Calculated properties

r²SCAN run on intermetallic Ba4Al5 (P-3m1, trigonal), interstitial H atom finished: binding energy for single-H insertion = 0.59 eV, V(host + one H atom) − V(host) = -4.4 Å³, change in total magnetic moment of the cell on adding one H atom = 0.00 μB
r²SCAN run on SmCuGa3 (I4mm), interstitial H (remark: 4f moments left out) finished: binding energy for single-H insertion = -0.53 eV, V(host + one H atom) − V(host) = 4.1 Å³, change in total magnetic moment of the cell on adding one H atom = 0.00 μB